Calculations on La2NiRu3 in R-3m, No. 166 with HSE06 yield a calculated E_gap of 0.0 eV.
Calculations on CaCuV2O7 in P2/c with HSE06 yield a calculated E_gap of 3.6 eV.
With r2SCAN, we obtain for Ce2CdN2Te2 in P4_2/nmc, No. 137 a calculated E_gap of 0.7 eV.
With r2SCAN, we obtain for Sc5Co2Pt in I4/mcm, No. 140 a calculated E_gap of 0.0 eV.